DFT results

[RPBE + dilute-defect thermodynamics] ZrSi2 in Cmcm, Si vacancy, the 4c Si site whose nearest neighbor is Si at 2.39 Å (remark: not checked against measurements): effective defect formation energy in the stoichiometric compound at low temperature = 0.98 eV
[RPBE + dilute-defect thermodynamics] Al3Zr in Pm-3m, interstitial Zr (remark: not checked against measurements): effective defect formation energy in the stoichiometric compound at low temperature = 3.27 eV